Computed values

- vacuum-separated HfO$_{2}$ (101) slab containing 8 cation planes and constructed from the non-centrosymmetric orthorhombic structure (space group Pca2_1), biaxially strained by +1.5%, positive and negative faces capped with OH⁻ and H⁺ respectively, 1 of each per 37 Å² cell, polar axis [001]: r2SCAN+rVV10 (remark: not checked against measurements) in-plane stress along the cell's 5.09 Å edge (of the equally strained bulk crystal, positive if tensile) 6.54 GPa, in-plane stress perpendicular to the cell's 5.09 Å edge (of the equally strained bulk crystal, positive if tensile) 5.15 GPa, in-plane shear stress magnitude along the cell's 5.09 Å edge (of the equally strained bulk crystal) 0.05 GPa, surface stress along the cell's 5.09 Å edge (positive if tensile) -2.45 N/m, surface stress perpendicular to the cell's 5.09 Å edge (positive if tensile) 2.09 N/m, magnitude of the shear surface stress along the cell's 5.09 Å edge 0.62 N/m